We ran HSE06 on substitutional Ga on the Ge site in HfRh6Ge3P (P-6m2) (1 of 9 replaced) (remark: doubtful: it includes the strain energy of another functional's geometry) and found that its substitution energy is -0.03 eV.
We ran optPBE-vdW on Ga substituting for Cd in CdHg3STe3 (R3m) (1 in 4) (remark: doubtful: it includes the strain energy of another functional's geometry) and found that its substitution energy is 0.37 eV.